Calculations on rhombohedral TiSb3P6O24 in R3 with r2SCAN+U yield a maximum sphere-projected spin moment of 0.19 Bohr magnetons.
Calculations on Ba2Pb3O8 in C2/m with r2SCAN + SOC yield a hole-band spin splitting of 0.00 meV, a valence-band spin-splitting coefficient α of 0.00 eV Å, a spin splitting of the conduction band of 0.00 meV and a CB spin-splitting coefficient α of 0.00 eV Å.
Calculations on orthorhombic NdClF2 in Cmcm with r2SCAN shifted to the HSE06 gap yield a refractive index extrapolated to infinite wavelength of 1.73, a high-frequency relative permittivity of 2.98, an index of refraction n for 589 nm light of 1.75, a long-wavelength refractive-index anisotropy of 0.095, a birefringence at a wavelength of 589 nm of 0.104 and a V-number of 54.
With r²SCAN, we obtain for Sr2Ni4Sn3Sb in P-4m2 a formation energy per atom of -0.43 eV atom⁻¹.